Computed values

ordered PbZr0.5Hf0.5O3 in #99 was studied in LDA, where its mean electron mass equals 0.32 m_e.
WMoO6 in P4/n (+1% biaxial strain in the (001) plane) was studied in TPSS (remark: doubtful: the gap is so narrow that the bands may be inverted), where its mean electron mass equals 0.22 m_e.
Within r²SCAN+D3(BJ), CsCdIBr2 in #123 (lattice parameters set to CsPbIBr2 values) is found to have a mean electron mass of 0.14 m_e.
Pb2HfSnO6 in #123 was studied in PBEsol, where its mean electron mass equals 0.28 m_e.
Within PBEsol, GeSc2Se2Te2 in Imm2 (remark: doubtful: the gap is so narrow that the bands may be inverted) is found to have a mean electron mass of 0.39 m_e.
SnGe2SiO8 in C2/m (+0.5% uniaxial strain along [001]) was studied in PBE+D3(BJ), where its mean electron mass equals 0.25 m_e.
Within r²SCAN, Y2ScAlO6 in #123 is found to have a mean electron mass of 0.51 m_e.
ordered Hf0.5Zr0.5Sn0.5Ge0.5O4 in #82 was studied in PBE, where its mean electron mass equals 0.57 m_e.